formula & case & functional & remark & result \\
\hline
clean copper (111) surface & reaction Ru(tmm)(CO)3 → Ru(tmm)(CO)2* + CO* (Ru(tmm)(CO)3 = tricarbonyl(trimethylenemethane)ruthenium) at a full inhibitor layer of iodoethane (bound by EtI → C2H5* + I*; 2.7 per nm²), 1.48 nm² cell, gas at 10 Pa & transition-state theory on optB88-vdW//r2SCAN+rVV10 & not checked against measurements; from a constrained structure, not a true saddle; with estimated vibrations & log10 of the surface reaction rate constant relative to the adsorbed state, k in s⁻¹, T = 250 °C -0.5; log10 of the rate constant of the reverse reaction in s⁻¹ at 250 °C 4.7; log10 of the forward rate per site in s⁻¹ at 250 °C, ignoring the reverse reaction -9.8 \\
bare W(110) & reaction MoCp2H2 → C10H11Mo* + H* (by C-H scission; MoCp2H2 = bis(cyclopentadienyl)dihydridomolybdenum) at a full inhibitor layer of aniline (bound by aniline → C6H6N* + ½ H2; 2.7 per nm²), 1.48 nm² cell & r2SCAN+rVV10 & not checked against measurements; an unconfirmed saddle; the inhibitors move aside, over an unknown barrier & transition-state energy relative to the separated reactants 0.45 eV; transition-state energy relative to the adsorbed state 1.36 eV \\
clean ruthenium (0001) surface & HfCl4 adsorbed on a full inhibitor layer of p-toluidine (bound by toluidine → C7H8N* + ½ H2; 1.9 per nm²), 1.57 nm² cell, gas at 10 Pa & transition-state theory on rev-vdW-DF2//r2SCAN+rVV10 & not checked against measurements; with estimated vibrations & log10 of the equilibrium fractional coverage by the intact molecule at 250 °C, ignoring reactions -5.7 \\
amorphous HfO₂ with 6.7 OH/nm² & reaction O-H* + HfCl4 → O-HfCl3* + HCl at a full inhibitor layer of phenylphosphonic acid (bound by PhPO3H2 + OH* → PC6H5O3* + H* + H2O; 3.3 per nm²), 1.19 nm² cell, gas at 10 Pa & transition-state theory on HSE06-D3(BJ)//r2SCAN+rVV10 & not checked against measurements; an unconfirmed saddle; one patch of a glass that a learned potential made; with estimated vibrations & log₁₀ of the net reaction rate per surface site (s⁻¹) at 150 °C, side reactions ignored 0.2; log₁₀ of the net reaction rate per surface site (s⁻¹) at 250 °C, side reactions ignored 0.0; log₁₀ of the net reaction rate per surface site (s⁻¹) at 350 °C, side reactions ignored -0.3 \\
TiN(100) (clean surface) & reaction [C5H4N]* + Mo(CO)6 → [C5H4N]Mo(CO)5* + CO at a full inhibitor layer of pyridine (bound by pyridine → C5H4N* + ½ H2; 4.5 per nm²), less one molecule per cell,, 1.78 nm² cell & optB88-vdW//r2SCAN+rVV10 & not checked against measurements; from a constrained structure, not a true saddle & transition-state energy relative to the separated reactants 3.54 eV \\
methylated amorphous SiO2 (a model of SiOCH), with 2.8 Si-CH3 and 1.4 OH per nm², carrying the product of O-H* + Mo(PhEt)2 → O-Mo(PhEt)(PhEt·H)* & H2 adsorbed, 1.45 nm² cell & r2SCAN+rVV10 & not checked against measurements; one patch of a glass that a learned potential made; the precursor's own reaction is doubtful; the slab may have a lower form & non-dissociative adsorption energy (negative if bound) -0.08 eV \\